Calculated properties

We ran HSE06 on the C–Pt complex (C_Si–Pt_Si) in c-silicon (charge -1, spin 1/2, about Cs symmetry) and found that its total spin population on the C atoms is 0.02 electrons, its total spin population on the Pt atoms is 0.25 electrons and its total spin population on the Si atoms is 0.72 electrons. When the C–vacancy complex (C_Si–V_Si) in 4H-silicon carbide [P6_3mc] (4H polytype, charge -3, spin 1/2, on the hexagonal site of Si and the quasi-cubic site of Si, about Cs symmetry) is calculated with r²SCAN on HSE06 geometries, the total spin population on the C atoms is 0.97 electrons and the total spin population on the Si atoms is 0.03 electrons. We ran PBEsol on HSE06 geometries on the C–Sn complex (C_O–Sn_Si) in quartz (silicon dioxide) [P3_221] (charge +1, spin 1/2, about C1 symmetry) (remark: this charge is never the stable one) and found that its total spin population on the C atoms is 0.66 electrons, its total spin population on the O atoms is 0.24 electrons, its total spin population on the Si atoms is 0.06 electrons and its total spin population on the Sn atoms is 0.03 electrons. When the C–vacancy complex (C_O–V_O) in monoclinic hafnia [P2_1/c] (charge -1, spin 1/2, on the O site with 4 Hf at a mean 2.20 Å and the O site with 3 Hf at a mean 2.08 Å, about C1 symmetry) is calculated with r²SCAN on HSE06 geometries, the total spin population on the C atoms is 0.06 electrons, the total spin population on the Hf atoms is 0.66 electrons and the total spin population on the O atoms is 0.28 electrons. When C substituting for O in beta-gallium(III) oxide (charge +3, spin 1/2, on the O site with 3 Ga at a mean 1.91 Å, about C1 symmetry) is calculated with r²SCAN on HSE06 geometries (remark: this charge is never the stable one), the total spin population on the C atoms is 0.65 electrons, the total spin population on the Ga atoms is 0.09 electrons and the total spin population on the O atoms is 0.26 electrons. We ran r²SCAN on HSE06 geometries on C substituting for O in wurtzite zinc(II) oxide (charge -1, spin 1/2, about C1 symmetry) and found that its total spin population on the C atoms is 0.59 electrons, its total spin population on the O atoms is 0.18 electrons and its total spin population on the Zn atoms is 0.23 electrons. When C on N's site next to interstitial H in beta-Si3N4 [P63/m] (charge -1, spin 1/2, on the N site with 3 Si at a mean 1.74 Å, about Cs symmetry) is calculated with DD-PBE0 on HSE06 geometries (remark: this charge is never the stable one), the total spin population on the C atoms is 0.02 electrons, the total spin population on the H atoms is 0.01 electrons, the total spin population on the N atoms is 0.35 electrons and the total spin population on the Si atoms is 0.62 electrons. We ran PBEsol on HSE06 geometries on C substituting for O in monoclinic zirconium dioxide (charge +1, spin 1/2, on the O site with 3 Zr at a mean 2.09 Å, about C1 symmetry) (remark: this charge is never the stable one) and found that its total spin population on the C atoms is 0.56 electrons, its total spin population on the O atoms is 0.29 electrons and its total spin population on the Zr atoms is 0.15 electrons. When the vacancy–H complex (V_C–H_i) in cubic diamond (carbon) (charge 0, spin 3/2, about C3v symmetry) is calculated with PBEsol on HSE06 geometries (remark: a state with opposed spins is lower; not HSE06's ground state), the total spin population on the C atoms is 2.81 electrons and the total spin population on the H atoms is 0.19 electrons. We ran PBEsol on HSE06 geometries on the C–vacancy complex (C_O–V_O) in c-indium(III) oxide (charge +1, spin 1/2, about C1 symmetry) (remark: this charge is never the stable one) and found that its total spin population on the C atoms is 0.66 electrons, its total spin population on the In atoms is 0.06 electrons and its total spin population on the O atoms is 0.28 electrons.